At the rev-vdW-DF2 level, InSbTe3 (space group Cmm2) shows a calculated band gap of 0.00 eV. According to HSE, Ba2O3V (space group C2/m) has a calculated band gap of 1.32 eV. According to r²SCAN, Ga3Al2PSb4 (space group R3m) (-3.6% uniaxial strain along [11-20]) has a calculated band gap of 0.00 eV. At the DFT-LDA level, Al2S5SeZn3 (space group R3) (+3% (0001) biaxial strain, out-of-plane dimension fixed) shows a calculated band gap of 1.77 eV. At the r²SCAN level, Ge2La2MgZn (space group Immm) (in the unit cell of MgZnLa2Sn2) shows a calculated band gap of 0.00 eV. At the r2SCAN+D3(BJ) level, Ru2CuAl6 (space group C2/c) (-1.5% uniaxial strain along [010]) shows a calculated band gap of 0.00 eV. At the PBE0 level, Pb4SSe2Te (space group R3m) shows a calculated band gap of 1.44 eV. According to r²SCAN, Hg4MgS5 (space group P3m1) (P3m1 site ordering, fraction of unlike pairs = 10%) has a calculated band gap of 0.15 eV. According to M11-L, CH2P4 (space group P1) has a calculated band gap of 1.01 eV. According to r²SCAN, GaIn5P4Sb2 (space group Cm) (+0.8% isotropic strain within the (001) plane) has a calculated band gap of 0.15 eV. According to HSE, PbTaNbV2O11 (space group R3m) (+2% biaxial strain in the (0001) plane, other dimensions held) has a calculated band gap of 3.84 eV. According to HSE, BaCuTe2 (space group P4/nmm) (-0.5% isotropic strain within the (001) plane) has a calculated band gap of 0.00 eV. According to B1WC, Sr4SO3 (space group P-43m) has a calculated band gap of 3.68 eV. According to HSE, Bi2O6SnZr (space group R3) (shear strain of +1.5% between the [0001] and [1-100] directions) has a calculated band gap of 2.59 eV. At the HSE level, HfTi3C3Si (space group R3m) (+1% uniaxial strain along [0001], other dimensions held) shows a calculated band gap of 0.00 eV. According to DFT-LDA, BaCsP (space group F-43m) has a calculated band gap of 0.84 eV.